CaLaCuGa, (110) thin film, about 10 Å thick, with Mg for the outermost Ca by DFT (PBEsol) => average nearest-neighbor distance 2.833 Å, out-of-plane distance between the outermost atoms 7.620 Å, nearest-neighbor distance between a substituted site and the rest of the film 2.715 Å
tetragonal La₂YRh₄Sb₃ (space group P4̄m2) by r2SCAN+D3(BJ) => near-Fermi-level density of states (DOS, window half-width ≈ 0.4 eV) 0.689 states/eV per atom
Hf3ZrC2N2 (space group P4mm), neutral Hf vacancy (site 3 of 3), 32-atom cell by r2SCAN meta-GGA => mean outward relaxation of the nearest neighbours around the defect 0.124 Å, greatest distance moved by any host atom 0.131 Å
NiAs-type titanium monosulfide by PBEsol+DMFT => maximum long-time d-shell magnetic moment in the paramagnetic phase 0.205 Bohr magnetons, largest unscreened (instantaneous) d-shell local moment 1.621 Bohr magnetons
tetragonal Zn₂OS (space group I4̄2d), (110) slab, 5.2 Å film by HSE06 hybrid DFT => surface energy 0.60 J/m²
CaMg₅Sn₆, (010) thin film, about 14 Å thick ({110} on the underlying tetragonal axes) by WC => work function 3.84 eV
PdTl2F6 (space group Fm-3m), (110) surface, 12.1 Å film by HSE06 hybrid DFT => calculated lowest direct band-gap energy E_dir 3.792 eV
monoclinic Ti₃Sn₂N₅ (space group C2/m), (100) slab, 5.0 Å film by DFT (PBEsol) => work function 3.81 eV
tetragonal CaHf₃Pd₁₂ (space group P4/mmm) by r2SCAN meta-GGA => near-Fermi-level density of states (DOS, window half-width ≈ 0.4 eV) 0.242 states/eV per atom
perovskite barium stannate, point defect Hf(Sn), 1 in 8 by r2SCAN meta-GGA => unit cell dimension a 4.137 Å, average nearest-neighbor distance at the 6-coordinate dopant site 2.079 Å, volume change per atom 0.406 %
BaSrCdAs2 (space group Cmc21) by HSE06 hybrid DFT => calculated bandgap energy 1.20 eV
tetragonal CaMgLa₂ (space group P4/mmm) by r2SCAN meta-GGA => unit cell dimension a 4.050 Å, unit-cell edge length c 8.761 Å
NaAg2AsO4 (space group I-42m), (100) surface, 4.9 Å film by r2SCAN meta-GGA => E_vac − E_VBM 4.85 eV
trigonal Sr₃RuSb₂O₆ (space group P3̄m1) by BLYP (remark: doubtful: it includes the strain energy of another functional's geometry) => formation enthalpy -1.71 eV/atom
W5MoAlNi (space group Pmm2) by PET-OMat-S (machine-learned potential) => formation enthalpy 0.03 eV/atom
BaZn2AsSb (space group P4/nmm) by DFT-LDA => formation enthalpy -0.55 eV/atom
ZrTi6N7 (space group R-3m) by r2SCAN meta-GGA (remark: doubtful: it includes the strain energy of another functional's geometry) => formation enthalpy -1.95 eV/atom
orthorhombic Ca₆Pt₅Au (space group Immm), point defect Oᵢ⁰, 24-atom cell, from the pure elements by HSE06 hybrid DFT (remark: doubtful: it includes the strain energy of another functional's geometry) => formation energy -2.59 eV
monoclinic W₃Si₅C₈ (space group Cm), point defect V(W)⁰ (site 3 of 3), 32-atom cell by vdW-DF => near-Fermi-level density of states (DOS, window half-width ≈ 0.4 eV) 0.181 states/eV per atom
orthorhombic ordered Ta₅Ge₂.₅Si₀.₅ (space group F222), point defect W(Ta) (4-fold site), 1 in 20 by HSE06 hybrid DFT => near-Fermi-level density of states (DOS, window half-width ≈ 0.4 eV) 0.343 states/eV per atom
tetragonal RhPt₄ (space group I4/m) by r2SCAN meta-GGA => average volume per atom 15.0 A^3/atom
tetragonal La₂Ag₃InAl₄ (space group P4̄m2), point defect Mg(Ag) (5-fold site), 1 in 12 by MACE-MPA-0 (machine-learned potential) => substitution energy 0.81 eV
tetragonal ordered Hf₀.₅Ti₀.₅IrCoZn (space group P4̄m2), point defect Zn(Hf)⁰, 32-atom cell, from the pure elements by DFT (PBEsol) => formation energy 1.78 eV
tetragonal ordered Sr₀.₅Ca₀.₅TiN₂ (space group P4mm), point defect Srᵢ⁰, 32-atom cell, from the pure elements by SevenNet-l3i5 (machine-learned potential) => formation energy 2.82 eV